potassium ozonide (I4/mcm, tetragonal) by r2SCAN, with HSE06's ε∞ -> wavenumber of the highest vibrational mode at the Brillouin zone center with TO–LO splitting 1084 cm^-1, birefringence in the static limit 0.272
NaFe2Mo2O8(OH)·H2O(201) surface (Cm, monoclinic) by DFT-r2SCAN -> surface energy per unit area 0.51 J/m²
scandium platinum germanide Sc2PtGe (P21/m, monoclinic) by r2SCAN, harmonic -> r²SCAN maximum phonon frequency ω_max 279 cm^-1, r2SCAN minimum phonon frequency ω_min over cell-doubling modes (< 0 if imaginary) 17 cm^-1, band-edge frequency ratio f_upper/f_lower of the first phononic bandgap calculated with r2SCAN (1 if no gap exists) 1, 1D u_rms(Ge) at 0 K (r2SCAN) 0.0427 Å, mean vibration frequency of germanium atoms with the r²SCAN meta-GGA 154 cm^-1, ⟨F⟩_Ge (r²SCAN) 113 N/m
sodium lanthanum oxide Na3LaO3 (P-31m, trigonal) by r2SCAN with the gap of HSE06, with independent particles -> largest principal static electronic refractive index n(0) 1.76, Wemple–DiDomenico oscillator energy 8.6 eV